Simulation summary

PBEsol run on KNaLiVS₄ (I-4) finished: Debye temperature (elastic) = 234.7 K
HSE06 run on ZrRu2Sn (Fm-3m), -0.5% biaxial strain in the (001) plane finished: strain energy per atom = 1.104 meV atom⁻¹, direction-averaged in-plane stress σ_ip (positive for tension) = -2.192 GPa
B3PW91 run on MgCd2PbSSe3 (Pm), on the lattice of MgCd2HgSSe3 (remark: doubtful) finished: calculated minimum direct band gap = 2.899 eV
PBEsol run on InAl₄PAs₄ (R3m) finished: conduction-band effective mass = 0.34 m0